DFT results

crystal  space group  system  theory  average DOS within approximately ±0.2 eV of the Fermi level [states/eV per atom]  spin polarization near EF [%]  maximum site-projected spin moment [μB]
tetragonal Al₃Ir₂Mn  P4/mmm, #123  ε_biax = -2.4% in the (110) plane  optB86b-vdW  0.441  -69.81  1.443